DFT results

Compound & Method & Work per unit area to separate the interface into two free surfaces [J/m^2] & Closest atomic contact across the interface [Å] & Interface dipole [eV] \\
\hline
rhombohedral SrZrN$_2$ (10-14) covered by orthorhombic RbO (001) & r2SCAN+rVV10 & 0.231 & 3.29 & -0.961 \\